Simulation summary

PBEsol on HSE06 geometries run on nitrided SiO₂ layer on (001)-oriented Si, Si dangling bond (backed by three Si, a centre of the Pb family) (charge 0; spin moment 1 μB; 1.0 Å into the Si from the interface; nearest its centre are Si at 0.0 Å, Si at 2.3 Å and Si at 2.4 Å) in a stack (remark: atoms' shifts narrowly missed their lab check; one small model of the interface) finished: defect-induced Si 2p core-level binding-energy shift without final-state effects, for an individual atom 3.5 Å from the defect centre = -0.01 eV, defect-induced O 1s core-level binding-energy shift without final-state effects, for an individual atom 3.5 Å from the defect centre = -0.04 eV, defect-induced N 1s core-level binding-energy shift without final-state effects, for an individual atom 3.6 Å from the defect centre = 0.03 eV, defect-induced Si 2p core-level binding-energy shift without final-state effects, for an individual atom 3.6 Å from the defect centre = 0.00 eV, initial-state ΔBE(Si 2p) due to the defect (avg. of 2 atoms, 3.8 Å from defect center) = 0.01 eV, initial-state ΔBE(Si 2p) due to the defect (avg. of 3 atoms, 3.9 Å from defect center) = 0.00 eV